Calculated properties

[hybrid DFT (HSE06)] monoclinic ZrO2 [P21/c], C on O's site, charge +3, spin 1/2, on the O site with 3 Zr at a mean 2.09 Å, about C1 symmetry, nucleus: Zr with 6 O at 2.06 to 2.21 Å and 1 C at 2.33 Å, 2.33 Å from the atom with the most spin (remark: the isotropic part is numerically unsure by about 3 MHz; the isotropic part lacks core polarization): isotropic component of the ⁹¹Zr hyperfine tensor = -1.31 MHz